Simulation summary

ε-Ag3Sn(100) surface, 7.2 Å thick film / r2SCAN / work function: 4.45 eV
RuFe2 (Fmmm), (100) surface, 5.7 Å film / PBE / surface energy: 2.48 J/m2
cubic Nb6AlGa (Pm-3) / r²SCAN+rVV10+SOC / density of states within about 0.4 eV of the Fermi level: 1.175 states/eV per atom
hexagonal TaSiC2(10-10) surface (P6_3mc), 13.9 Å thick film / PBE / work function: 4.71 eV
tetragonal GaBAs2 (P-4m2) / PBE / computed band gap: 0.42 eV
rhombohedral HfTiC2 (R-3m), Nb_Ti defect, 1 of 7 replaced / PBE / density of states within about 0.4 eV of the Fermi level: 0.173 states/eV per atom
WSiO4 (I41md) / PBE (remark: doubtful: it includes the strain energy of another functional's geometry) / formation energy: -2.01 eV/atom
trigonal YScAlN3(11-20) surface (P3m1), 6.4 Å thick film / PBE / ionization energy: 3.10 eV
In3GaSe3S (P3m1), neutral Ga-on-S antisite, 32-atom cell / LDA (remark: doubtful: the moment doesn't fit the electron count, so bands are partly filled on this k-mesh) / net spin moment of the cell: 0.556 μB / largest spin moment on one atom: 0.095 μB
trigonal CdHgSTe(11-20) surface (P3m1), 4.4 Å thick film / LDA / computed smallest direct gap: 1.920 eV
triclinic W4Se5Te3 (P1), Se_W^{×} defect (site 3 of 4), supercell size: 24 atoms / rVV10 / mean outward shift of the defect site's first shell of neighbours: 0.224 Å / largest shift of a host atom: 0.627 Å
rhombohedral Sn4SeS7 (R3m) / PET-OMat-S (machine-learned potential) / volume: 24.7 Å³/atom
rhombohedral CaMg3Te8 (R-3) / PBE (remark: doubtful: it includes the strain energy of another functional's geometry) / energy of mixing from MgTe2 and CaTe2 in the Pa-3 structure: 7.225 meV/atom
PaSb2 (P4/nmm) / r2SCAN / density of states within about 0.2 eV of the Fermi level: 0.979 states/eV per atom
tetragonal SnGeO4(110) surface (I4_1md), 9.4 Å thick film / PBEsol+D3 (remark: doubtful: it includes the strain energy of another functional's geometry) / surface energy: 1.30 J/m2
orthorhombic Mg2SnS3(010) surface (Immm), 8.2 Å thick film / PBE / ionization energy: 4.58 eV
trigonal Cd2SSe(11-20) surface (P3m1), 4.3 Å thick film / HSEsol / computed band gap: 3.14 eV
B2 CoAl (Pm-3m) / LDA / formation energy: -0.65 eV/atom; vs measured: formation enthalpy = -26.4 kcal/mol (CsCl type)
MgCd2HgSe4 (Cm), (010) surface, 10.7 Å film / PBEsol / mean distance to the nearest neighbour: 2.578 Å / distance between the film's outermost nuclei: 9.087 Å / shortest distance between two atoms: 2.513 Å
rhombohedral BaMgSe2 (R-3m) / PBE / lattice constant a: 4.313 Å / lattice constant c: 21.15 Å
tetragonal Mg2SO (P4/mmm), F_S defect, +0.5% biaxial strain in the (001) plane, 1/8 doping / PBEsol (remark: doubtful) / substitution energy: -1.00 eV
β-Ge3N4 (P63/m), (0001) surface, 6.2 Å film / PBEsol / ionization energy: 6.09 eV
tetragonal Fe2Mn(001) surface (I4/mmm), 5.3 Å thick film / PBEsol (remark: doubtful) / work function: 4.73 eV
monoclinic BiSb (bismuth antimonide) (P2_1/m), Pb_Bi defect, 12.5% Pb-doped / PBE / lattice constant a: 4.885 Å / lattice constant b: 4.448 Å / lattice constant c: 6.355 Å / mean distance from the doped site to its 6 nearest neighbours: 3.268 Å / change in volume per atom: -0.916 %
1T-HfS2 (P-3m1), sheet, 3 layers / optB88-vdW / mean electron effective mass: 0.47 m_e
orthorhombic FeTeSe(100) surface (Pmn2_1), 7.4 Å thick film / PBE (remark: doubtful: it includes the strain energy of another functional's geometry) / surface energy: 1.00 J/m2
hexagonal WMoS4 (P-6m2), vanadium substitutional on tungsten, 1 of 4 replaced / r²SCAN+D3(BJ) / lattice constant a: 3.176 Å / lattice constant c: 12.17 Å / mean distance from the doped site to its 6 nearest neighbours: 2.353 Å / change in volume per atom: -1.125 %
hexagonal Ni2SSe(11-20) surface (P-6m2), 5.3 Å thick film / PBEsol / work function: 5.04 eV
monoclinic Ga2Al2NP3 (C2), Si_N defect, 1 of 4 replaced / MACE-MPA-0+D3(BJ) (machine-learned potential) / substitution energy: 2.75 eV
CsRb3 (Fm-3m), (110) surface, 4.0 Å film / r2SCAN / work function: 2.17 eV
rhombohedral TiVC2 (R-3m) / PBE / lattice constant a: 2.993 Å / lattice constant c: 14.71 Å / density: 5.360 g/cm³ / mean distance to the nearest neighbour: 2.106 Å / shortest distance between two atoms: 2.093 Å
rhombohedral ScNbC2 (R-3m) / SevenNet-l3i5 (machine-learned potential) / elastic constant C44: 146.2 GPa